Computed values

## IrPdSi2 (P4mm)
RPA@r2SCAN results
formation energy: -0.47 eV/atom